Within RPBE on r2SCAN geometries, W in solid solution in tantalum(III) nitride [P-62m, no. 189] (chemical potentials bounded by the elemental phases or spontaneous vacancy formation, competing compounds not considered) (remark: the same calculation in r2SCAN missed its lab check; may not be converged with the cell's size; this route is in doubt) is found to have an equilibrium activation energy Q for diffusion via Ta vacancies in the Ta-rich limit, measured from its lowest-energy site of 5.96 eV and a N-rich equilibrium activation enthalpy of diffusion via V_Ta, with its most stable site as the zero of energy of 3.99 eV.

Within r2SCAN, Hf in solid solution in tantalum disilicide [P6<sub>2</sub>22, no. 180] (chemical potentials bounded by the elemental phases or spontaneous vacancy formation, competing compounds not considered) (remark: this method missed its lab check; this route is in doubt) is found to have an equilibrium activation energy Q for diffusion via Ta vacancies in the Ta-rich limit, measured from its lowest-energy site of 9.10 eV and a Si-rich equilibrium activation enthalpy of diffusion via V_Ta, with its most stable site as the zero of energy of 7.72 eV.